TiTaW4 (#65) / r²SCAN (remark: without LO-TO splitting) / highest zone-center phonon 268 cm⁻¹
TaRu2Si (#123) / LDA (remark: without LO-TO splitting) / highest zone-center phonon 365 cm⁻¹
GeAs2Te4 (R-3m), +2.4% biaxial strain in the (0001) plane, other dimensions held / rVV10 (remark: without LO-TO splitting) / highest zone-center phonon 169 cm⁻¹
In4Al3As2Bi5 (R3m), on the lattice of In4Al3As2Sb5 / PET-OMat-S (machine-learned potential) (remark: without LO-TO splitting) / highest zone-center phonon 348 cm⁻¹
NaIn3P2S2 (#115) / PET-OMAD-S (machine-learned potential) (remark: without LO-TO splitting) / highest zone-center phonon 332 cm⁻¹
Al3BN2P2 (#115), +1.6% biaxial strain in the (001) plane / HSE06 (remark: without LO-TO splitting) / highest zone-center phonon 730 cm⁻¹
ThTeF2 (#59), -2.4% uniaxial strain along [001] / r²SCAN (remark: without LO-TO splitting) / highest zone-center phonon 386 cm⁻¹
HfZrMoIr (#99) / r²SCAN (remark: without LO-TO splitting) / highest zone-center phonon 218 cm⁻¹
KHI2 (I4/mcm) / r2SCAN+D3(BJ) (remark: without LO-TO splitting) / highest zone-center phonon 776 cm⁻¹
H3OBr (#160) / HSE06+D3 (remark: without LO-TO splitting) / highest zone-center phonon 3060 cm⁻¹
SnGe2O6 (#46) / MACE-MPA-0 (machine-learned potential) (remark: without LO-TO splitting) / highest zone-center phonon 841 cm⁻¹
Pd3HgO6 (#65) / PET-OMat-S (machine-learned potential) (remark: without LO-TO splitting) / highest zone-center phonon 623 cm⁻¹
HgGa4P4S (#160) / PBEsol (remark: without LO-TO splitting) / highest zone-center phonon 379 cm⁻¹
Ga3ScO6 (#148) / r²SCAN (remark: without LO-TO splitting) / highest zone-center phonon 743 cm⁻¹
K2HfH6 (#189), +1.5% biaxial strain in the (0001) plane, other dimensions held / r²SCAN (remark: without LO-TO splitting) / highest zone-center phonon 1399 cm⁻¹
MnP-type PtGe (Pnma), -3% biaxial strain in the (001) plane / r²SCAN (remark: without LO-TO splitting) / highest zone-center phonon 261 cm⁻¹
Ta4CuAu2 (#65), on the lattice of Ta4CuNi2 / PET-OMat-S (machine-learned potential) (remark: without LO-TO splitting) / highest zone-center phonon 380 cm⁻¹
Cu3Au-type PtCu3, +2.4% biaxial strain in the (001) plane, other dimensions held / r²SCAN (remark: without LO-TO splitting) / highest zone-center phonon 209 cm⁻¹
ZrRuN (#129) / PBEsol (remark: without LO-TO splitting) / highest zone-center phonon 618 cm⁻¹
Nb2PtAu (#123) / PBEsol (remark: without LO-TO splitting) / highest zone-center phonon 233 cm⁻¹
ScZr4Tl (Cmmm) / PBEsol (remark: without LO-TO splitting) / highest zone-center phonon 201 cm⁻¹
CdSiN2 (#122), +2.4% biaxial strain in the (001) plane, other dimensions held / HSE06 (remark: without LO-TO splitting) / highest zone-center phonon 884 cm⁻¹
LiCuInAlTe4 (#82), +3% uniaxial strain along [110], other dimensions held / r²SCAN (remark: without LO-TO splitting) / highest zone-center phonon 330 cm⁻¹
CaNiSn3 (#107) / HSE06 (remark: without LO-TO splitting) / highest zone-center phonon 231 cm⁻¹
ordered LiBa0.5Ca0.5Sb (#164) / LDA (remark: without LO-TO splitting) / highest zone-center phonon 376 cm⁻¹
Co3Si (#225) / MACE-MPA-0 (machine-learned potential) (remark: without LO-TO splitting) / highest zone-center phonon 279 cm⁻¹
BiNO2F6 (#65), at 6 GPa / HSE06+D3 (remark: without LO-TO splitting) / highest zone-center phonon 2616 cm⁻¹
TaNbCu3Al3 (P4mm), +1.5% biaxial strain in the (001) plane / PBEsol (remark: without LO-TO splitting) / highest zone-center phonon 328 cm⁻¹
calcium fluorotitanate (#225) / PBEsol (remark: without LO-TO splitting) / highest zone-center phonon 642 cm⁻¹
RbK2CuSe2 (#139) / PET-MAD-S 1.6 (machine-learned potential) (remark: without LO-TO splitting) / highest zone-center phonon 333 cm⁻¹
ordered MgS0.2Te0.8 (#160) / HSE06 (remark: without LO-TO splitting) / highest zone-center phonon 367 cm⁻¹
Cs2PbH4 (I4/mmm) / r²SCAN (remark: without LO-TO splitting) / highest zone-center phonon 885 cm⁻¹